Computed values

rev-vdW-DF2 gives the band of the Mo-O stretch of OH bonded to Mo (one mode per cell) at the reacting site before the step O-MoCl3(OH)* + H2O → O-MoCl2(OH)2* + HCl (earlier: MoCl5 binds at O-H and loses Cl as HCl, then H2O replaces the grafted group's Cl with OH, releasing HCl) on α-cristobalite SiO2(101) with 4.9 single silanols per nm² (1.6 nm² cell) (remark: not checked against measurements; less sure, as it couples to atoms that were held) an infrared intensity (per cell, field normal to the surface) of 0.5 km/mol.